Computed values

| compound | case | functional | remark | reflected Xe kinetic energy [eV] | energy ratio E1/E0 of the scattered Xe projectile [%] | off-normal exit angle of the reflected Xe projectile [degrees] | scattering angle of reflected Xe relative to the incident direction [degrees] |
|---|---|---|---|---|---|---|---|
| clean (111) surface of platinum | one impact of a neutral 4 eV Xe atom, approach at 45° from perpendicular, extrapolated incoming path passing two first-layer Pt atoms at 1.59 and 1.69 Å, target temperature 0 K | r2SCAN molecular dynamics | not checked against measurements; one trajectory, not a mean | 2.34 | 58.6 | 55 | 81 |